substitutional titanium on the silicon site in the vicinity of the polar-face 4H-SiC/SiO₂ interface, 4H-SiC(0001̄)/SiO₂, C face, interface 2, 1.3 Å inside the SiC, site coordination 4 C | HISS (remark: one site in one model) | effective correlation energy U (negative for negative-U behavior), charge state 0 2.82 eV
near-interface V_Si at SiO₂/relaxed Si₀.₅Ge₀.₅(001), distance into Si₀.₅Ge₀.₅ from interface 2: 4.9 Å, first coordination shell of 2 Ge and 2 Si | r2SCAN (remark: one site in one model; not converged with the cell's size; the same calculation in HSE06 missed its lab check) | effective correlation energy U (negative for negative-U behavior), charge state +1 0.31 eV
In-vacancy defect near the Al₂O₃–In₀.₅Ga₀.₅As(001) (cation-terminated) interface, 9.3 Å into the In0.5Ga0.5As from interface 2, the lower cation-terminated (001) face of In0.5Ga0.5As against Al2O3, at a site bonded to 4 As | r2SCAN (remark: one site in one model; the defect moves or rebonds away from this site; not converged with the cell's size; the same calculation in HSE06 missed its lab check) | effective correlation energy U (negative for negative-U behavior), charge state +1 0.81 eV | effective correlation energy U (negative for negative-U behavior), charge state 0 -0.50 eV | effective correlation energy U (negative for negative-U behavior), charge state -1 0.27 eV
carbon substituting for hafnium near the interface of amorphous HfO₂ on amorphous SiO₂, z = 0.1 Å into a-SiO₂ (z = 0 at interface 2), bonding neighbors: 7 O | r2SCAN (remark: one site in one model; includes a wider rearrangement of the stack; not converged with the cell's size; the same calculation in HSE06 missed its lab check) | effective correlation energy U (negative for negative-U behavior), charge state 0 3.88 eV | effective correlation energy U (negative for negative-U behavior), charge state -1 -2.02 eV | effective correlation energy U (negative for negative-U behavior), charge state -2 2.40 eV | effective correlation energy U (negative for negative-U behavior), charge state -3 -0.88 eV